Formula & Symmetry & Method & CBM effective mass [m_e] \\
\hline
tetragonal CdIn2GeAs4 & I-42m & HISS+SOC & 0.05 \\
kesterite CdAg2SnS4 & - & HSE & 0.17 \\